Simulation summary

TaNbSe5 (Amm2) by PET-OMat-S (machine-learned potential) (remark: without LO-TO splitting) → highest zone-center phonon frequency 238 cm⁻¹